Computed values

With DFT (LDA), we obtain for the AgAl$_6$(11$\bar{2}$0) surface (R$\bar{3}$) (d$_{slab}$ = 7.5 Å) a calculated band gap E$_g$ of 0.00 eV.